First-principles data

With PBEsol ΔSCF on r2SCAN+rVV10 geometries, we obtain for a surface Hf atom (bonded to 6 O, and to O of the adsorbate; 1.6 Å below the adsorbate-free surface's top heavy atom; one of 2 alike) beside intact adsorbed Si(nPr)(OMe)3 on hydroxylated monoclinic HfO2(-111), with 2.3 terminal OH and 2.3 bridging OH per nm² (coverage 0.76 per nm²) (remark: its lab check passed, but had no case like this; its calibration, in a metal, may not carry over; less sure for a transition metal in a compound) a Hf 4f7/2 core-level binding energy (CLBE, from the surface's pre-adsorption vacuum level, aligned to one measured peak) of 21.05 eV.